| crystal | space group | functional | volume [Å³ per atom] |
|---|---|---|---|
| Ru2TiGe (ruthenium titanium germanide) | Fm-3m | MACE-MPA-0 (a learned potential that was trained on PBE), at its own relaxed structure and not DFT's | 14.0 |